First-principles data

ordered Si0.5Ge0.25Sn0.25 (P3m1), neutral tin monovacancy (V_{Sn}), 36-atom simulation cell / r2SCAN meta-GGA / average outward displacement of the defect's nearest neighbors -0.785 Å / largest atomic shift in the host crystal 2.554 Å
ε-Bi2O3, (0 0 1) surface plane, film 5.6 angstroms in thickness / PET-MAD-S 1.6 (machine-learned potential) / surface formation energy 0.84 J m-2
PbGeSi4C4Sn2 (Cm) / DFT (PBEsol) / E_form 0.40 eV per atom
NbWTe4 (Pmn2_1) / SevenNet-0 (machine-learned potential) (remark: doubtful: it includes the strain energy of another functional's geometry) / E_form -0.31 eV per atom
monoclinic AlNbO4, (1 0 0) surface plane, film 11.7 angstroms in thickness / DFT (PBE) / mean distance to the closest neighbouring atom 1.871 Å / film thickness (nucleus to nucleus) 10.25 Å / min. internuclear distance 1.786 Å
ZnSe, (110) film, about 12 Å thick, with Te for the outermost Se / DFT (PBEsol) / CBM depth below vacuum 3.70 eV
Nb3Co5Ni3 (Cm) / DFT (PBE) / DOS within ~0.4 eV of EF 1.157 states/eV per atom / spin polarisation near the Fermi level -31.25 % / largest single-site spin moment (m_max) 0.715 μB / enthalpy of mixing ΔH_mix from the C2/m end members Nb3Co8 and Nb3Ni8 25.19 meV per atom
wurtzite ZnTe (P6_3mc), bismuth at the tellurium position (Bi_{Te}), substituted fraction x = 1/18 / MACE-MPA-0+D3(BJ) (machine-learned potential) / substitutional energy 1.62 eV
ordered Hf0.25Ti0.75N (Cmmm) / DFT (PBE) / DOS within ~0.4 eV of EF 0.417 states/eV per atom
zincblende GaP (F-43m) / DFT (PBE) / E_form -0.42 eV per atom; vs expt.: formation enthalpy = -102.5 kJ/mol (cubic, 298 K)
NbSiC2 (R3m), neutral silicon monovacancy (V_{Si}), pure-element reservoirs, 28-atom supercell / DFT (PBEsol) / formation energy E_f 3.86 eV
Be2MnCo (Fm-3m), (1 1 0) surface plane, film 5.6 angstroms in thickness / optB88-vdW / magnetic moment 0.86 μ_B/atom